β-PbF₂ by PET-OMat-S (machine-learned potential) => lowest optical phonon at the zone centre (negative if imaginary) 95.86 cm⁻¹
sulvanite-type Cu₃TaS₄ by DFT-PBE => lowest optical phonon at the zone centre (negative if imaginary) 77.40 cm⁻¹